Crystal & System & Method & Remark & Result \\
\hline
clean W(110) surface & trichloro(propyl)silane adsorbed, 1.13 nm² cell, gas at 10 Pa & transition-state theory on optB88-vdW//r²SCAN+rVV10 & not checked against measurements & log10 of the fractional coverage of physisorbed or chemisorbed intact molecules in equilibrium with the gas at 250 °C, not counting reactions -5.5 \\
amorphous SiO2 with 4.1 OH per nm² & WCl5 adsorbed on a full inhibitor layer of acetic acid (bound by AcOH + OH* → C2H3O2* + H2O; 3.4 per nm²), less one molecule per cell,, 1.45 nm² cell, gas at 10 Pa & transition-state theory on HSE06-D3(BJ)//r²SCAN+rVV10 & not checked against measurements; one patch of a glass that a learned potential made; the slab has a lower form; with estimated vibrations & log10 of the fractional coverage of physisorbed or chemisorbed intact molecules in equilibrium with the gas at 400 °C, not counting reactions -4.4 \\
clean Ru(0001) surface & methoxytrimethylsilane adsorbed, 1.01 nm² cell, gas at 10 Pa & transition-state theory on optB88-vdW//r²SCAN+rVV10 & not checked against measurements & log10 of the fractional coverage of physisorbed or chemisorbed intact molecules in equilibrium with the gas at 250 °C, not counting reactions -6.3 \\
amorphous Si$_3$N$_4$ surface with 4.3 NH$_2$ nm⁻² and 4.3 NH nm⁻² & tris(acetylacetonato)ruthenium adsorbed on a full inhibitor layer of acetic acid (bound by AcOH + NH2* → C2H3O2* + NH3; 4.3 per nm²), less one molecule per cell,, 1.16 nm² cell, gas at 10 Pa & transition-state theory on optB88-vdW//r²SCAN+rVV10 & not checked against measurements; one patch of a glass that a learned potential made; the slab has a lower form; with estimated vibrations & log10 of the fractional coverage of physisorbed or chemisorbed intact molecules in equilibrium with the gas at 250 °C, not counting reactions -1.4 \\
fluorine-functionalized amorphous Al$_2$O$_3$ at a coverage of 7.2 F/nm² & MoF6 adsorbed, 1.11 nm² cell, gas at 10 Pa & transition-state theory on optB88-vdW//r²SCAN+rVV10 & not checked against measurements; a lower, reacted state exists; includes a rearrangement of the surface; one patch of a glass that a learned potential made; the slab has a lower form & log10 of the fractional coverage of physisorbed or chemisorbed intact molecules in equilibrium with the gas at 250 °C, not counting reactions 0.0 \\